Computed values

When monoclinic Bi₄AuAgK₄Cs₆ [C2/m] is calculated with r2SCAN, the hole mass (harmonic mean over directions) is 0.993 m_e and the energy of mixing from Cs3K2AuBi2 and Cs3K2AgBi2 in the R-3m structure is -0.260 meV/atom.